First-principles data

With DFT (PBEsol), we obtain for I$_{3}$InSn (#148) (remark: doubtful) a conduction-band effective mass of 0.52 m₀.

With DFT (PBEsol), we obtain for a (101)-oriented Ga$_{4}$Mn$_{5}$V surface (#123) (11.1 Å film) (remark: doubtful) a net magnetic moment μ of 1.0 Bohr magnetons per atom.